compound	symmetry	case	method	remark	result
TiS3 (titanium trisulphide)	No. 11	Lu(Ti), 1 in 8	LDA	doubtful: it includes the strain energy of another functional's geometry	substitution energy E_sub -0.04 eV
Fe2O3 (iron sesquioxide)	No. 167	Ge(Fe), 1 in 16	mBEEF	-	degree of spin polarisation around EF -96.30 %; net spin magnetisation per cell 70 Bohr magnetons; highest spin magnetic moment among all atomic sites 4.154 Bohr magnetons
Pt3Pd13	No. 38	-	r2SCAN	-	N(E) within ~0.4 eV of EF 1.615 states/eV per atom
Pd4AuIn3	P4/mmm	neutral In vacancy (site 3 of 3), 32-atom cell	PBEsol	-	N(E) within ~0.4 eV of EF 0.390 states/eV per atom
La3Cu2Sn2	No. 71	(100) surface plane, 10.9 Å film	r2SCAN	-	mean nearest-neighbor separation 2.819 Å; vertical distance between the film's topmost and bottommost nuclei 9.012 Å; shortest interatomic distance 2.382 Å
MgMn2Zn3Se6	No. 189	-	SevenNet-0 (machine-learned potential)	-	E_f -0.61 eV per atom
Y2ZrSb3	I4/mmm	-	PBEsol	-	incompressibility 76 GPa
NaAg2Cl3	I4/mmm	(110) surface, 11.0 Å film	r²SCAN+rVV10	-	IP 5.68 eV
hexagonal perovskite Ba5Ta4O15	-	Re(Ta) (3-fold site), 1 in 4	LDA	doubtful: the moment doesn't fit the electron count, so bands are partly filled on this k-mesh	net spin magnetisation per cell 1.874 Bohr magnetons; highest spin magnetic moment among all atomic sites 1.055 Bohr magnetons
ScAlGe	No. 139	Zn(Ge), 1 in 10	BEEF-vdW	-	N(E) within ~0.4 eV of EF 0.401 states/eV per atom
Hf4InTe8	No. 166	neutral Te(i), 52-atom cell, from the pure elements	PBEsol	-	formation energy E_f 1.09 eV
SnGeTe2	Cmcm	-	r²SCAN+rVV10	-	average distance between Sn and its 6 nearest neighbours 3.098 Å
Nb2MoSiGe	No. 26	-	AM05	-	V/N 15.4 Å³/atom
Hg3Zn3Se2Te4	No. 25	Ga(Hg) (site 2 of 3), 1 in 6	r2SCAN	-	length of lattice vector a 4.371 Å; length of lattice vector b 4.378 Å; lattice parameter c 18.57 Å; mean dopant–neighbour distance over the 4 closest atoms 2.599 Å; relative variation of the volume per atom -0.431 %
BaNiZnAs2	No. 119	-	PBEsol	-	N(E) within ~0.2 eV of EF 0.584 states/eV per atom
CdZn2Se3	No. 9	(010) surface plane, 6.1 Å film	LDA	-	IP 5.82 eV